DFT results

According to DFT (LDA), trigonal InScO3 (P3m1) has a me* of 0.36 m_0.

At the SevenNet-l3i5 (machine-learned potential) level, hexagonal Mn2P (P-62m) shows an E_form of -0.57 eV atom⁻¹.

At the WC level, orthorhombic In2GaSb2As (Imm2) shows an atomic volume of 30.4 Å³ per atom.

According to PET-MAD-S 1.6 (machine-learned potential), monoclinic Al4ISe2S (Cm) has a frequency of the lowest Γ-point optical mode (negative values denote imaginary frequencies) of -79.86 1/cm.